Within r2SCAN with HSE06 band edges, the point defect $\mathrm{Vac_{Te}}$ in PtSnTe (Pca2$_1$) (at the chemical potential limit most favorable to the defect) is found to have a formation energy with Fermi level at valence band top (charge +2) of 1.60 eV, a formation energy with Fermi level at valence band top (charge +1) of 1.74 eV and a formation energy with Fermi level at valence band top (charge 0) of 1.90 eV. Within r2SCAN, the (001) surface of NbPd2 (Immm) (ending in Pd over Nb) is found to have an outer atoms move out from slab middle (Pd) of -0.05 Å.